Computed values

Sc4PtAl3 in P4/mmm, tetragonal was studied in DFT (r2SCAN) (remark: metallic, and in good metals electrons carry most of the heat), where its B/G equals 2.07, its longitudinal wave speed cL equals 5.56 km/s, its transverse speed of sound equals 3.01 km/s, its mean sound velocity vm equals 3.36 km/s, its T_Debye equals 377 K and its lower limit of lattice thermal conductivity equals 0.91 W/mK.

Ca4Ir7As6 in Im-3m, cubic was studied in DFT (r2SCAN) (remark: metallic, and in good metals electrons carry most of the heat), where its B/G equals 1.89, its longitudinal wave speed cL equals 4.71 km/s, its transverse speed of sound equals 2.62 km/s, its mean sound velocity vm equals 2.92 km/s, its T_Debye equals 337 K and its lower limit of lattice thermal conductivity equals 0.83 W/mK.